Crystal & Symmetry & Theory & Remark & Result \\
\hline
Hf3Te2 & I4/mmm & r2SCAN+rVV10 & metallic, and in good metals electrons carry most of the heat & electronic thermal conductivity at room temperature from the Wiedemann–Franz law (r2SCAN) 12 W/(m K); B/G ratio 1.46; speed of sound (longitudinal) 3.17 km s⁻¹; sound velocity vT (shear mode) 1.90 km s⁻¹; mean acoustic wave velocity 2.10 km s⁻¹; TD 214 K; theoretical minimum κL 0.46 W/(m K) \\
ZrAgZn2 & Fm-3m & DFT-r2SCAN & metallic, and in good metals electrons carry most of the heat & electronic thermal conductivity LσT at room temperature (Wiedemann–Franz) 26 W/(m K); B/G ratio 2.63; speed of sound (longitudinal) 4.57 km s⁻¹; sound velocity vT (shear mode) 2.30 km s⁻¹; mean acoustic wave velocity 2.58 km s⁻¹; TD 301 K; theoretical minimum κL 0.78 W/(m K) \\
tetragonal Al2GaHf & I4/mmm & DFT-r2SCAN & metallic, and in good metals electrons carry most of the heat & electronic thermal conductivity LσT at room temperature (Wiedemann–Franz) 74 W/(m K); B/G ratio 1.29; speed of sound (longitudinal) 5.65 km s⁻¹; sound velocity vT (shear mode) 3.48 km s⁻¹; mean acoustic wave velocity 3.84 km s⁻¹; TD 445 K; theoretical minimum κL 1.1 W/(m K) \\
orthorhombic dicobalt carbide & Pnnm & DFT-r2SCAN & metallic, and in good metals electrons carry most of the heat & electronic thermal conductivity LσT at room temperature (Wiedemann–Franz) 61 W/(m K); B/G ratio 2.14; speed of sound (longitudinal) 7.08 km s⁻¹; sound velocity vT (shear mode) 3.79 km s⁻¹; mean acoustic wave velocity 4.24 km s⁻¹; TD 606 K; theoretical minimum κL 1.9 W/(m K) \\
orthorhombic ordered TiGe0.5Si1.5 & Pmmn & DFT-r2SCAN & metallic, and in good metals electrons carry most of the heat & electronic thermal conductivity LσT at room temperature (Wiedemann–Franz) 38 W/(m K); B/G ratio 1.23; speed of sound (longitudinal) 7.52 km s⁻¹; sound velocity vT (shear mode) 4.70 km s⁻¹; mean acoustic wave velocity 5.17 km s⁻¹; TD 630 K; theoretical minimum κL 1.6 W/(m K) \\
Ti3SiO & Cmcm & DFT-r2SCAN & metallic, and in good metals electrons carry most of the heat & electronic thermal conductivity LσT at room temperature (Wiedemann–Franz) 24 W/(m K); B/G ratio 1.81; speed of sound (longitudinal) 8.12 km s⁻¹; sound velocity vT (shear mode) 4.58 km s⁻¹; mean acoustic wave velocity 5.10 km s⁻¹; TD 646 K; theoretical minimum κL 1.7 W/(m K) \\
orthorhombic InLa3Mg2 & Cmmm & DFT-r2SCAN & metallic, and in good metals electrons carry most of the heat & electronic thermal conductivity LσT at room temperature (Wiedemann–Franz) 5.9 W/(m K); B/G ratio 1.83; speed of sound (longitudinal) 3.60 km s⁻¹; sound velocity vT (shear mode) 2.02 km s⁻¹; mean acoustic wave velocity 2.25 km s⁻¹; TD 213 K; theoretical minimum κL 0.43 W/(m K) \\
orthorhombic MgSi & Pnma & DFT-r2SCAN & metallic, and in good metals electrons carry most of the heat & electronic thermal conductivity LσT at room temperature (Wiedemann–Franz) 17 W/(m K); B/G ratio 1.89; speed of sound (longitudinal) 7.01 km s⁻¹; sound velocity vT (shear mode) 3.91 km s⁻¹; mean acoustic wave velocity 4.35 km s⁻¹; TD 486 K; theoretical minimum κL 1.2 W/(m K) \\
Ho2AlSi2 & Immm & DFT-r2SCAN & metallic, and in good metals electrons carry most of the heat & electronic thermal conductivity LσT at room temperature (Wiedemann–Franz) 30 W/(m K); B/G ratio 1.46; speed of sound (longitudinal) 5.17 km s⁻¹; sound velocity vT (shear mode) 3.10 km s⁻¹; mean acoustic wave velocity 3.43 km s⁻¹; TD 376 K; theoretical minimum κL 0.86 W/(m K) \\
rhombohedral AuNi2Sn4 & R-3m & DFT-r2SCAN & metallic, and in good metals electrons carry most of the heat & electronic thermal conductivity LσT at room temperature (Wiedemann–Franz) 74 W/(m K); B/G ratio 2.34; speed of sound (longitudinal) 4.07 km s⁻¹; sound velocity vT (shear mode) 2.13 km s⁻¹; mean acoustic wave velocity 2.38 km s⁻¹; TD 262 K; theoretical minimum κL 0.64 W/(m K) \\
orthorhombic N6Ti4Zr & Cmcm & DFT-r2SCAN & metallic, and in good metals electrons carry most of the heat & PBEsol Wiedemann-Franz electronic thermal conductivity κel at room temperature 9.9 W/(m K); B/G ratio 1.56; speed of sound (longitudinal) 9.42 km s⁻¹; sound velocity vT (shear mode) 5.54 km s⁻¹; mean acoustic wave velocity 6.14 km s⁻¹; TD 846 K; theoretical minimum κL 2.4 W/(m K) \\
ScMg2ZrAg2Au2 & P-4m2 & DFT-r2SCAN & metallic, and in good metals electrons carry most of the heat & electronic thermal conductivity LσT at room temperature (Wiedemann–Franz) 26 W/(m K); B/G ratio 2.99; speed of sound (longitudinal) 4.09 km s⁻¹; sound velocity vT (shear mode) 1.97 km s⁻¹; mean acoustic wave velocity 2.21 km s⁻¹; TD 248 K; theoretical minimum κL 0.64 W/(m K) \\